DFT (PBE) predicts that orthorhombic ordered Mg₀.₇₅Hg₀.₂₅O in Cmmm (under biaxial strain of -2.25% in the (100) plane) (remark: doubtful) has a mean high-frequency relative permittivity of 4.656.
DFT (PBE) predicts that tetragonal HfTaNbC₃ in I4mm has a D(E) averaged from about 0.2 eV below to about 0.2 eV above EF of 0.310 states/eV per atom.
MACE-MPA-0 (machine-learned potential) predicts that orthorhombic LaNiZn₂ in Cmmm (uniaxial strain ε = +2.4% along [010]) has an average volume per atom of 20.0 Å^3/atom.
DFT (r2SCAN) predicts that NbSiO4 in P2 has a density of 2.959 g/cm3, an average nearest-neighbor distance ⟨dNN⟩ of 1.688 angstrom, an a-axis length of 5.600 angstrom, a b lattice parameter of 6.413 angstrom, a cell parameter along the c axis of 8.671 angstrom and a β (conventional cell) of 90.88 deg.
DFT (r2SCAN) predicts that WMo in Pmm2 (-1.2% uniaxial strain along [010]) has a D(E) averaged from about 0.2 eV below to about 0.2 eV above EF of 0.485 states/eV per atom.
DFT (PBE) gives orthorhombic AuAg₃In₃Ga in Amm2 (-3% biaxial strain in (010), no Poisson relaxation) a computed energy gap of 0.00 eV.
DFT (PBEsol) predicts that cubic ordered Sn₀.₃₇₅Ge₀.₆₂₅ in P4̄3m has a DOS at EF of 0.053 states/eV per atom.
PET-MAD-S 1.6+D3(BJ) (machine-learned potential) gives monoclinic AlB₇N₈ in Cm a ΔHf of -1.26 eV atom⁻¹.